gaseous MoO2I2⁻, doublet, anion of: diiododioxomolybdenum
functional: ωB97X-D3(BJ)
zero-point energy E_ZP: 0.204 eV
ω_min (harmonic): 56 1/cm
highest vibrational frequency in the harmonic approximation: 1031 1/cm

gaseous Co(CO)2(NO)(PH3)⁻, doublet, anion of: dicarbonyl(nitrosyl)(phosphine)cobalt
functional: ωB97X-D3(BJ)
zero-point energy E_ZP: 1.346 eV

gaseous Sb(OMe)2, name: dimethoxoantimony
functional: ωB97X-D3(BJ)
zero-point energy E_ZP: 2.269 eV

gaseous RhCp(CO)(py)⁺, doublet, cation of: carbonyl(cyclopentadienyl)(pyridine)rhodium
functional: ωB97X-D3(BJ)
zero-point energy E_ZP: 5.051 eV